First-principles data

r2SCAN ΔSCF gives an added Mg atom (bonded to 5 O at 1.96 to 2.17 Å; 3.2 Å into the monoclinic HfO2(010) from the electrode's outer plane) at Mg on Hf's site (3.2 Å into the monoclinic HfO2(010) from the electrode's outer plane) in a stack of monoclinic HfO2(010) between TiN(001) electrodes with 3.7 more O per nm² (remark: atoms' shifts narrowly missed their lab check; one small model of the interface; the oxide's binding energies are probably too high) a core-level Mg 2p binding energy (from the Fermi level, calibrated to one measured line) of 49.94 eV.